Within r2SCAN meta-GGA, the (10-11) hexagonal NbSnS2 surface (P6_3/mmc) (outermost layer a half layer of S, subsurface Sn and, on the other side, outermost layer a half layer of S, subsurface S and Nb) is found to have a surface energy averaged over both terminations of 0.91 J m-2 and an isotropic part of the mean tensile surface stress of 0.2 N/m. Within r2SCAN meta-GGA, the (001) surface of Li4Nd3Ge4 (Immm) (ending in 2 Li over Ge and, on the other side, ending in Nd over NdGe2) is found to have a surface energy averaged over both terminations of 1.20 J m-2 and an isotropic part of the mean tensile surface stress of 0.4 N/m. the (111) cubic AuMgCa4 surface (F-43m) (outermost layer 3 Ca, subsurface Mg and, on the other side, outermost layer 3 Ca, subsurface Mg3Au) was studied in r2SCAN meta-GGA, where its surface energy averaged over both terminations equals 0.61 J m-2 and its isotropic part of the mean tensile surface stress equals 0.5 N/m. The (11-1) surface of Pd2PbBi (Cm) (ending in Pb over Pd and, on the other side, ending in PdBi over Pd) was studied in r2SCAN meta-GGA, where its surface energy averaged over both terminations equals 0.72 J m-2 and its isotropic part of the mean tensile surface stress equals 0.9 N/m. the (10-11) rhombohedral NbHfC2 surface (R-3m) (outermost layer Hf, subsurface C and, on the other side, outermost layer C, subsurface Nb) was studied in r2SCAN meta-GGA, where its surface energy averaged over both terminations equals 3.34 J m-2 and its isotropic part of the mean tensile surface stress equals 0.7 N/m. the (101) tetragonal RuLaGe3 surface (I4mm) (outermost layer a half layer of La, subsurface Ge) was studied in r2SCAN meta-GGA, where its surface energy averaged over both terminations equals 1.30 J m-2 and its isotropic part of the mean tensile surface stress equals 1.5 N/m. Within r2SCAN+rVV10, the (210) surface of In3AlSb4 (P-43m) (ending in half a plane of Sb over Sb and 2 In and, on the other side, ending in half a plane of Sb over InAl) is found to have a surface energy averaged over both terminations of 0.78 J m-2 and an isotropic part of the mean tensile surface stress of 1.0 N/m. The (100) surface of CuTa2O6 (P42/mnm) (ending in 2 O over O and, on the other side, ending in 3 O over CuTa2) was studied in r2SCAN meta-GGA, where its surface energy averaged over both terminations equals 1.04 J m-2 and its isotropic part of the mean tensile surface stress equals 0.3 N/m. The (001) surface of Hf5Si4 (P41212) (ending in Hf over Hf and Si and, on the other side, ending in Hf over Si) was studied in r2SCAN meta-GGA, where its surface energy averaged over both terminations equals 2.18 J m-2 and its isotropic part of the mean tensile surface stress equals 1.8 N/m. Within r2SCAN meta-GGA, the (110) monoclinic GaCuSeS surface (Cc) (outermost layer Cu, subsurface Se and Cu and, on the other side, outermost layer Se, subsurface Ga) is found to have a surface energy averaged over both terminations of 0.50 J m-2 and an isotropic part of the mean tensile surface stress of 0.2 N/m. Within r2SCAN meta-GGA, the (100) Heusler InZrPd2 surface (outermost layer 2 Pd, subsurface ZrIn and, on the other side, outermost layer ZrIn, subsurface 2 Pd) is found to have a surface energy averaged over both terminations of 1.74 J m-2 and an isotropic part of the mean tensile surface stress of 2.3 N/m. the (0001) rhombohedral Hg5Te4Se surface (R3m) (outermost layer Hg, subsurface Se and, on the other side, outermost layer Te, subsurface Hg, Te, Hg, Te, Hg and Te) was studied in r2SCAN+rVV10, where its surface energy averaged over both terminations equals 0.48 J m-2 and its isotropic part of the mean tensile surface stress equals -0.2 N/m. Within r2SCAN meta-GGA, the (010) orthorhombic Al2Ga3P3S3 surface (Pmm2) (outermost layer S, subsurface Al and, on the other side, outermost layer GaP, subsurface GaP and GaP) is found to have a surface energy averaged over both terminations of 0.78 J m-2, an energy of occupied surface states above the valence band maximum of 0.12 eV, a lowest empty surface level below the bottom of the conduction band of 0.82 eV and an isotropic part of the mean tensile surface stress of 0.7 N/m. The (001) surface of La2NiRhGe4 (Amm2) (ending in half a plane of Ge over Ge and La and, on the other side, ending in half a plane of Ge over La) was studied in r2SCAN meta-GGA, where its surface energy averaged over both terminations equals 1.44 J m-2 and its isotropic part of the mean tensile surface stress equals 0.5 N/m. the (101) tetragonal ZrLuSb surface (I4/mmm) (outermost layer Sb, subsurface Zr and, on the other side, outermost layer Lu, subsurface Zr) was studied in r2SCAN meta-GGA, where its surface energy averaged over both terminations equals 1.42 J m-2 and its isotropic part of the mean tensile surface stress equals 1.6 N/m. Within r2SCAN meta-GGA, the (010) surface of ScPdZn (Cmcm) (ending in 2 Zn over Pd and, on the other side, ending in Pd over Sc) is found to have a surface energy averaged over both terminations of 1.46 J m-2 and an isotropic part of the mean tensile surface stress of 1.1 N/m.